compound; system; theory; remark; segregation energy from a substitutional site in bulk Mo (negative if bound) (most stable site) [eV]
Sn at the Σ13 (431)[-111] STGB in bcc Mo; one solute atom per 1.01 nm²; r2SCAN meta-GGA; this method missed its lab check; -0.74